DFT results

| formula | space group | system | method | remark | result |
|---|---|---|---|---|---|
| CrRh3 | I4/mmm, tetragonal | (100) slab, film thickness 5.6 Å | DFT-PBEsol | - | mean distance to the nearest neighbour 2.581 Å; distance between the film's outermost nuclei 3.634 Å; shortest distance between two atoms 2.580 Å |
| Y2InSn2 | P4/mbm, tetragonal | (100) slab, film thickness 11.6 Å | hybrid DFT (HSE06) | - | calculated band gap 0.00 eV |
| AgAlGeO4 | I-4, tetragonal | - | hybrid DFT (HSE06) | - | calculated widest gap near the Fermi level 3.462 eV; calculated gap between filled and empty levels 3.462 eV |
| La6AlSb2 | - | (10-10) thin film, slab thickness of about 7 Å, indexed in the ordered cell, La atoms nearest the surface replaced with Y | DFT (r2SCAN) | - | work function 3.00 eV |
| SrN6 | Fddd, orthorhombic | (010) slab, film thickness 8.6 Å | TPSS | - | electron affinity 1.82 eV |
| Ti2PdS6 | P-1 | sheet, 2 layers | MS-B86bl | - | electron affinity 5.10 eV |
| SnSiO4 | Cmmm, orthorhombic | - | TASK | - | calculated widest gap near the Fermi level 4.181 eV; calculated gap between filled and empty levels 4.181 eV |
| Ga4Al3As6Sb | Cm, monoclinic | neutral missing aluminum atom (site 1 of 3), 56-atom supercell, elemental reference states | mBEEF | doubtful: it includes the strain energy of another functional's geometry | formation energy 3.65 eV |
| MgGa2SnAs4 | I-42m, tetragonal | germanium substituting for gallium, 1/8 substitution | DFT-PBEsol | - | calculated gap between filled and empty levels 0.000 eV |
| Ge6SnSe8 | - | neutral missing germanium atom in a sheet, calculated in a cell of 30 atoms | hybrid DFT (HSE06) | - | electron affinity 4.65 eV |
| Zr2Pt2GeSi | R3m, rhombohedral | - | DFT-PBEsol | - | volume 18.9 Å³ per atom |
| MgCd3Se2Te2 | P3m1, trigonal | neutral native tellurium interstitial, 48-atom supercell, elemental reference states | optPBE-vdW | doubtful: it includes the strain energy of another functional's geometry | formation energy 1.62 eV |
| InBi | P4/nmm | (100) surface, 12.2 Å film | r2SCAN+D3(BJ) | doubtful | density of states within about 0.2 eV of the Fermi level 0.480 states/eV per atom |
| SiN2 | Pa-3, cubic | (001) slab, film thickness 4.4 Å | DFT-PBEsol | - | electron affinity 2.83 eV |
| Mg3TiNi4 | P4/mmm, tetragonal | - | BEEF-vdW | - | density of states within about 0.2 eV of the Fermi level 0.679 states/eV per atom |
| HfNi2ZnAl4 | I4/mmm | - | hybrid DFT (HSE06) | - | density of states within about 0.4 eV of the Fermi level 0.290 states/eV per atom |